When interstitial W in monoclinic HfO2 (space group P21/c) (net spin 1 μB at charge +1 and 0 μB at charge 0) is calculated with r²SCAN (remark: the spin is unsure; the host also self-traps holes; such energies were too low in their lab check), the vertical emission energy if radiative (hole capture at charge 0) is 2.79 eV and the vertical photoionization energy (hole release from charge +1) is 4.41 eV. We ran HSE06 ΔSCF on r2SCAN+rVV10 geometries on a Cl atom (bonded to Zr; one of 2 alike) of intact adsorbed ZrCl4 on AlN(0001), with three F for every four top Al atoms (coverage 1.00 per nm²) (remark: not checked against measurements; the slab has an unscreened polarization field; a bond of the surface opens) and found that its core-level Cl 2p3/2 binding-energy shift (relative to Cl bonded to Zr in gaseous ZrCl4) is -1.13 eV. When gaseous SFBr (name: bromofluorosulfur) is calculated with binary-encounter-Bethe (BEB) theory on G0W0 levels//ωB97X-D3(BJ) (remark: not checked against measurements), the electron-impact ionization rate coefficient (Maxwellian electrons, kT = 2 eV) is 2.3e-16 m³/s, the electron-impact ionization rate coefficient (Maxwellian electrons, kT = 3 eV) is 1.9e-15 m³/s, the electron-impact ionization rate coefficient (Maxwellian electrons, kT = 5 eV) is 1.2e-14 m³/s and the electron-impact ionization rate coefficient (Maxwellian electrons, kT = 10 eV) is 6e-14 m³/s. When Re diffusion by exchange with a vacancy in IrAl (space group Pm-3m) (replacing iridium, with an iridium-site vacancy as its partner) is calculated with RPBE on r2SCAN geometries (remark: not checked against measurements; may not be converged with the cell's size), the solute-vacancy binding energy (positive if they attract) is -0.17 eV. When a Ga atom (bonded to 1 O at 1.93 Å and 3 N at 1.93 to 1.95 Å; bonded to the added O; 1.6 Å into the GaN from the interface at the N face (000-1) of GaN) at an N dangling bond (backed by three Ga) with O in place of the N (charge 0; 1.2 Å into the GaN from the interface at the N face (000-1) of GaN) in a stack of Al2O3 on GaN(0001) is calculated with r2SCAN ΔSCF on HSE06 geometries (remark: atoms' shifts narrowly missed their lab check; one small model of the interface; the glass has partly ordered), the core-level Ga 2p binding-energy shift (relative to the mean line inside the GaN without the defect) is 0.43 eV. When N on O's site next to Zn on Al's site in α-Al2O3 (space group R-3c) (charge 0, spin 1, about C1 symmetry, nucleus: O with 4 Al at 1.85 to 2.01 Å, 2.63 Å from the atom with the most spin) is calculated with r2SCAN on HSE06 geometries (remark: in a test radical the isotropic part was over 25% off the all-electron value), the isotropic ¹⁷O hyperfine coupling a is -5.71 MHz and the axial ¹⁷O hyperfine coupling b (A∥ = a + 2b) is -4.64 MHz. When Ga(CH3)3 + SiCl(CH3)3 → Ga(CH3)2Cl + Si(CH3)4 (gas-phase ligand exchange) is calculated with ωB97M-V//ωB97X-D3(BJ) (remark: not checked against measurements), the reaction enthalpy at 298 K is -37.1 kJ/mol, the Gibbs energy of reaction at 100 °C and 1 bar is -32.2 kJ/mol, the Gibbs energy of reaction at 200 °C and 1 bar is -31.3 kJ/mol, the Gibbs energy of reaction at 300 °C and 1 bar is -30.4 kJ/mol and the Gibbs energy of reaction at 400 °C and 1 bar is -29.5 kJ/mol. We ran HSE06 on Mn_Si in zircon (ZrSiO4) (remark: a charge may not be stable; this method missed its lab check) and found that its highest stable charge is 2 e. We ran r2SCAN+rVV10 on one Cl2 molecule in normal-density SiO2 continuous random network generated by bond switching (at one cell's bottleneck, in a ring of 8 Si and 8 O atoms, centred 2.41 Å from the nearest atom of the undisturbed glass, closest contact Cl to O 2.65 Å) (remark: not checked against measurements; the glass is a bond-switching model) and found that its barrier to permeation (highest point of the easiest path through the glass, relative to the free gas) is 1.57 eV, its barrier to diffusion (highest point of the easiest path through the glass, relative to the lowest site) is 1.83 eV and its zero-point correction to the barrier to permeation is 0.05 eV. When Li and Hf co-doped wurtzite GaN (8.33% and 16.7% of cation sites, respectively) (cell relaxed to zero stress, single Ga36Hf8Li4N48 SQS, lowest-energy polarization inversion path found with no imposed uniformity, 48 f.u.) is calculated with r2SCAN+rVV10 (remark: not checked against measurements), the switching barrier is 81.6 meV per formula unit. When the gas-phase silylation reaction MoOF4 + Si2Cl6 → MoO(SiCl3)F3 + SiCl3F is calculated with ωB97M-V//ωB97X-D3(BJ), the Eckart tunneling factor at the highest transition state (100 °C) is 1, the Eckart tunneling factor at the highest transition state (200 °C) is 1, the Eckart tunneling factor at the highest transition state (300 °C) is 1 and the Eckart tunneling factor at the highest transition state (400 °C) is 1. When a Ga DB backed by three N atoms near the interface of SiO2 with the polar faces of GaN (0.7 Å into the GaN from interface 1, the Ga face, (0001), of GaN against SiO2, total charge 0, reaction: among the atoms of Ga-F + H2O, a step that breaks Ga-O, Ga-F and O-H and forms Ga-O, Ga-O and F-H) is calculated with HSE06 (remark: one path at one site in one model; an end point may not be fully relaxed; may include a change elsewhere in the stack; not checked against measurements), the energy of the initial state relative to the neutral passivated site alone and H2O in the gas is -1.32 eV and the energy of the final state relative to the neutral passivated site alone and H2O in the gas is 0.08 eV. When the reaction CH3CH2OH* → CH2CH2OH* + H* on Ru(0001) precovered with 4.9 C2H5 per nm² (1.02 nm² cell) is calculated with rev-vdW-DF2 (remark: this method missed its lab check on clean surfaces' barriers; the layer has a lower arrangement that the search missed; the search may have missed a lower arrangement of the layer), the activation barrier from the adsorbed reactant is 0.96 eV, the reverse activation barrier from the separately adsorbed products is 0.79 eV, the energy of the transition state relative to the gas-phase reactant is 0.34 eV and the energy of the transition state less that on the clean surface, both relative to the gas is 0.58 eV. When PtSSe over PtS2 (Se, Pt and S planes from the bottom up) at the AbC AbC/AbC BcA midpoint stacking (atomic planes listed from the bottom, A/B/C for anions, layers strained to share one in-plane unit cell) is calculated with HSE06-D3(BJ) on r2SCAN+rVV10 geometries (remark: not checked against measurements), the electrostatic potential step (vacuum above minus below) is -689.4 mV. We ran LAK ΔSCF on r2SCAN geometries on an O atom (of a hydroxyl; neighbours In at 2.17 Å (which has 6 O), In at 2.18 Å (6 O), Zn at 2.19 Å (4 O); H at 0.970 Å; 0.97 Å from the defect) at an O vacancy holding two H (charge +2; as one H on metal and a hydroxyl; the missing O was bonded to 1 In and 3 Zn; nearest metals Zn at 1.7 Å, In at 1.9 Å, Zn at 2.2 Å, Zn at 2.7 Å and In at 3.3 Å) in amorphous In-Zn oxide (In:Zn = 1:2) (remark: a learned potential made the glass; without the cell's charged background, about 0.2 eV higher per unit of positive charge) and found that its core-level O 1s binding-energy shift (relative to its element's mean in the defect-free film) is 2.12 eV. We ran r2SCAN (VASP) on Li interstitial at the (111) coherent twin boundary in indium monophosphide (space group F-43m) (twinned by rotation, not reflection, net charge +1) and found that its Bader charge of Li (on the lowest site in the fault) is 0.9 e, its shortest Li-P distance (on the lowest site in the fault) is 2.549 Å, its Bader charge of Li (far from the fault) is 0.9 e and its shortest Li-P distance (far from the fault) is 2.551 Å. When O interstitial at the Σ5 (310)[001] symmetric tilt GB in fcc Cu (one O atom per 0.20 nm² of GB area, tension normal to the GB at 0 K, lateral lattice parameters fixed, 40-site bicrystal, minimum width 3.6 Å, GB spacing 12 Å) is calculated with GGA-PBEsol (remark: not checked against measurements; usually a few % past an instability), the ideal tensile strength (the highest normal stress) is 13.3 GPa. We ran HSE06 ΔSCF on r2SCAN geometries on an In atom (neighbours O at 2.06, 2.13, 2.14, 2.20 and 2.24 Å; nearest metal Ga at 3.05 Å; 2.21 Å from the defect) at an O vacancy (charge +2; the missing O was bonded to 1 In and 2 Ga; nearest metals Ga at 2.1 Å, In at 2.2 Å, Ga at 2.6 Å, Ga at 2.8 Å and In at 3.6 Å) in amorphous In-Ga-O with In:Ga = 2:1 (remark: not checked against measurements; a learned potential made the glass; includes a lasting rearrangement of the glass; without the cell's charged background, about 0.2 eV higher per unit of positive charge) and found that its core-level In 3d binding-energy shift (relative to its element's mean in the defect-free film) is 0.59 eV. We ran r2SCAN+rVV10 on the removal of one surface atom as NH3(g) on TaN(100) slab (cubic polymorph), initially bare, with H surface coverage of 15.6 atoms per square nanometre (A = 0.77 nm² per surface cell) (remark: not checked against measurements; a rebuilt layer, which a real surface needn't reach; an upper bound; r2SCAN+rVV10's magnetism here may be an artefact; the slab may be too thin; the starting surface has a lower form) and found that its removal energy (at the easiest site found, with any ligands taken from the surface) is 5.61 eV. We ran r²SCAN on Mn on the Al site at the coincidence interface between RuAl(110) and Si-terminated 3C-SiC(111) (solute coverage 1 atom per 1.64 nm², 13:20 coincidence cell, 16.1° rotation, SiC strained 0.8% and -1.3%) (remark: not checked against measurements; an idealized interface, with no sites tried inside the SiC) and found that its segregation energy from a substitutional site in bulk RuAl (negative if bound) (most stable site) is -0.04 eV. When the reactant complex of the gas-phase ligand exchange Sb(N(CH3)2)3 + Al(CH3)3 → Sb(N(CH3)2)2(CH3) + Al(N(CH3)2)(CH3)2 (singlet spin state) is calculated with r2SCAN-D4//ωB97X-D3(BJ) (remark: not checked against measurements), the enthalpy at 298 K relative to the separated reactants is -104.8 kJ/mol. When Bi_Sb in ordered Ga0.5Al0.5Sb (space group P-4m2) (ordered alloy, at the chemical-potential limit that minimizes the defect formation energy, μ_Bi = 0 eV and μ_Sb = -0.41 eV referenced to the elements) is calculated with r2SCAN+rVV10 with HSE06 band edges (remark: not checked against measurements), the formation energy with Fermi level at valence band top (charge 0) is 0.10 eV and the formation energy with Fermi level in mid gap is 0.10 eV. When the reaction Al(C2H5)3* → Al(C2H5)2* + C2H5* on Al/Ni-terminated NiAl(110) precovered with 3.2 C2H5 per nm² (0.94 nm² cell) is calculated with harmonic transition-state theory on r2SCAN+rVV10//rev-vdW-DF2 (remark: the same calculation in rev-vdW-DF2 missed its lab check on clean surfaces' barriers; the saddle has no imaginary mode on a rigid slab; any barrier to entering the layer is left out; may be too fast, as any rise to the separated fragments isn't counted), the log10 of the reaction probability per collision from the gas (300 °C, if the layer doesn't block it) is 0.0. When an O atom (bonded to 2 In and 2 Zn; 3.72 Å from the defect) at an O vacancy (charge +2; the missing O was bonded to 2 In and 2 Zn; nearest metals In at 2.1 Å, Zn at 2.4 Å, In at 2.6 Å, Zn at 2.8 Å and Zn at 2.8 Å) in amorphous InGaZnO_x (In/Ga/Zn molar ratio 5/1/3) is calculated with r²SCAN (remark: such values missed their lab check; a learned potential made the glass; includes a lasting rearrangement of the glass), the quadrupole coupling C_Q of ¹⁷O is 1.12 MHz and the field-gradient asymmetry η is 0.43. When sodium in place of an tungsten atom in amorphous W36Si14N50 (mean of the per-site values) is calculated with PBEsol on r2SCAN geometries (remark: not checked against measurements; a learned potential made the glass), the substitution energy (against bulk Na and bulk W) is 0.36 eV. We ran r2SCAN on HSE06 geometries on a nearest-neighbor Be_C–Mg_C pair in cubic diamond (carbon) (charge +1, spin 1/2, about Cs symmetry, nucleus: C with 4 C at 1.48 to 1.55 Å, 1.48 Å from the atom with the most spin, mean of 2 alike) and found that its net spin on the atom (in its Voronoi cell) is -0.002 electrons. We ran rev-vdW-DF2 on the reaction Al(iPr-amd)I2* → AlI2* + iPr-amd* on Al/Cu-terminated η2-CuAl(001) (axes b < c < a) (iPr-amd: N,N'-diisopropylacetamidinate) (remark: this method puts whole depositions too far uphill) and found that its reaction energy (each species adsorbed separately) is -0.14 eV. We ran RPBE//rev-vdW-DF2 on the reaction BH3* → BH2* + H* on Rh(111) precovered with 2.5 Me-amd per nm² (1.57 nm² cell, Me-amd: N,N'-dimethylacetamidinate) (remark: the clean surface's cell may differ in width) and found that its energy of the transition state less that on the clean surface, both relative to the gas is 0.29 eV. When c-BN:Se (F-43m) with Se_N on 1.56% of N sites, 1.3×10²¹ cm⁻³ (neutral dopants in a periodic supercell, undoped r2SCAN lattice parameters, without SOC) is calculated with LAK on r2SCAN geometries (remark: not checked against measurements), the number of free electrons per dopant is 1. When a loss peak (mostly the Ge-H stretch of GeH bonded to three Ge; the lower in wavenumber of 2 such) in the infrared difference spectrum (after less before, reacting groups only, field normal to the surface, 20 cm-1 line width) of the step B2H6(g) → BH3* + BH3(g) (at two bonded surface atoms (bare Ge and bare Ge)) on otherwise H-passivated (110) surface of Ge (A_cell = 1.4 nm²) is calculated with r2SCAN+rVV10 (remark: the product may have lower forms), the harmonic wavenumber is 2021 cm-1. We ran GGA-PBEsol on equiatomic cobalt-iron (space group Pm-3m) (tensile loading in the [111] direction, uniaxial stress state) and found that its magnetic moment (per 2-atom cell, at 0% tensile strain) is 4.46 μB, its magnetic moment (per 2-atom cell, at 1% tensile strain) is 4.47 μB, its magnetic moment (per 2-atom cell, at 2.5% tensile strain) is 4.48 μB, its magnetic moment (per 2-atom cell, at 5% tensile strain) is 4.5 μB, its magnetic moment (per 2-atom cell, at 7.5% tensile strain) is 4.52 μB and its magnetic moment (per 2-atom cell, at 10% tensile strain) is 4.54 μB. We ran r2SCAN+rVV10 on Sr and Si co-doped wurtzite GaN (25% and 25% of cation sites, respectively) (stress-free, Ga24Sr12Si12N48 SQS supercell, one configuration) and found that its effective coordination number of Ga is 3.8, its mean bond length of Ga is 1.961 Å, its effective coordination number of Sr is 4.3, its mean bond length of Sr is 2.466 Å, its effective coordination number of Si is 3.6 and its mean bond length of Si is 1.751 Å.